Calculated properties

wurtzite SiGe (+2.4% isotropic strain within the (0001) plane) was studied in PBEsol, where its elastic strain energy equals 14.62 meV/atom and its half-trace of the in-plane stress tensor (compression negative) equals 4.361 GPa.
tetragonal AgBiF₄ (#141) (+0.8% isotropic strain within the (001) plane) was studied in r2SCAN+SOC, where its elastic strain energy equals 0.712 meV/atom and its half-trace of the in-plane stress tensor (compression negative) equals 0.933 GPa.
Within non-SCC DFTB (tight binding), 15R-SiC (R3m) (-1.6% uniaxial strain along [11-20]) is found to have an elastic strain energy of 3.922 meV/atom and a uniaxial stress (+ tensile, − compressive) of -7.584 GPa.
Within SevenNet-0 (machine-learned potential), monoclinic Li₂SnGeSe₃S (#8) (-1.6% isotropic strain within the (100) plane) is found to have an elastic strain energy of 2.059 meV/atom and a half-trace of the in-plane stress tensor (compression negative) of -0.837 GPa.
hexagonal LaFBr₂ (#194) (+1.5% strain along the [112̄0] axis, no transverse cell relaxation) was studied in PBEsol+D3(BJ) (remark: doubtful: it relaxed to a cell whose proportions differ from the given one's by over 8%), where its elastic strain energy equals 1.796 meV/atom and its uniaxial stress (+ tensile, − compressive) equals 1.490 GPa.
Within SevenNet-l3i5+D3(BJ) (machine-learned potential), Ag2CdSiSe4 (I-42m) (-1% uniaxial strain along [001]) is found to have an elastic strain energy of 0.184 meV/atom and a uniaxial stress (+ tensile, − compressive) of -0.224 GPa.
MgO2 (Pa-3) (-4.5% biaxial strain in the (001) plane, other dimensions held) was studied in LAK, where its elastic strain energy equals 51.60 meV/atom and its half-trace of the in-plane stress tensor (compression negative) equals -20.69 GPa.
Within PET-OMAD-S (machine-learned potential), chalcopyrite silver thioaluminate (uniaxial strain ε = -1% along [001]) is found to have an elastic strain energy of 0.221 meV/atom and a uniaxial stress (+ tensile, − compressive) of -0.347 GPa.
W2OF8 (C2/m) (+3.6% biaxial strain in the (001) plane) was studied in r2SCAN+rVV10, where its elastic strain energy equals 2.284 meV/atom and its half-trace of the in-plane stress tensor (compression negative) equals 0.620 GPa.
Within SevenNet-0 (machine-learned potential), cubic PtCu₃ (#221) (+1.2% isotropic strain within the (001) plane) is found to have an elastic strain energy of 1.672 meV/atom and a half-trace of the in-plane stress tensor (compression negative) of 1.674 GPa.
tetragonal Ag₄TiTe₄ (#121) (-1.5% isotropic strain within the (110) plane) was studied in r2SCAN+rVV10, where its elastic strain energy equals 2.907 meV/atom and its half-trace of the in-plane stress tensor (compression negative) equals -1.097 GPa.
NaLi2AcP2 (P-3m1) (-4.5% biaxial strain in the (0001) plane, other dimensions held) was studied in SCAN+rVV10, where its elastic strain energy equals 40.72 meV/atom and its half-trace of the in-plane stress tensor (compression negative) equals -8.264 GPa.
Within AM05, KSrCO3F (P-6m2) (-3% biaxial strain in the (0001) plane) is found to have an elastic strain energy of 12.13 meV/atom and a half-trace of the in-plane stress tensor (compression negative) of -3.977 GPa.
monoclinic K₂CaSn₂S₄ (#12) (+3.6% isotropic strain within the (100) plane) was studied in r2SCAN, where its elastic strain energy equals 7.093 meV/atom and its half-trace of the in-plane stress tensor (compression negative) equals 0.975 GPa.
tetragonal LiSr₂AgO₄ (#123) (uniaxial strain ε = +1.5% along [001]) was studied in PBEsol, where its elastic strain energy equals 1.306 meV/atom and its uniaxial stress (+ tensile, − compressive) equals 2.318 GPa.
HgZn4Te5 (I-4m2) (+1.2% shear strain between [100] and [001]) was studied in PBEsol, where its elastic strain energy equals 0.380 meV/atom and its shear stress component equals 0.348 GPa.